Calculated properties

ZrV2O6 (space group Cm)
functional: r2SCAN+U
C$_{11}$: 306 GPa
C$_{12}$: 96.8 GPa
C$_{13}$: 130 GPa
C$_{22}$: 305 GPa
C$_{23}$: 108 GPa
C$_{33}$: 248 GPa

Y$_{2}$Ni$_{2}$Zn (space group #15)
functional: r²SCAN
C$_{11}$: 123 GPa
C$_{12}$: 68.2 GPa
C$_{13}$: 71.8 GPa
C$_{22}$: 129 GPa
C$_{23}$: 72.5 GPa
C$_{33}$: 133 GPa

MoC$_{4}$O$_{4}$F$_{6}$ (space group #2)
functional: r2SCAN+U+rVV10
C$_{24}$: 0.7 GPa
C$_{25}$: 2.4 GPa
C$_{26}$: -0.7 GPa
C$_{34}$: 3.6 GPa
C$_{35}$: 5.6 GPa
C$_{36}$: -3.1 GPa

TiCuAl (space group Cmcm)
functional: r²SCAN
C$_{11}$: 233 GPa
C$_{12}$: 115 GPa
C$_{13}$: 60.9 GPa
C$_{22}$: 175 GPa
C$_{23}$: 121 GPa
C$_{33}$: 214 GPa